Q: What does r²SCAN give for YCoZn4 [No. 216] (at 2.5 GPa)?
A: The average electron effective mass is 0.75 m_0.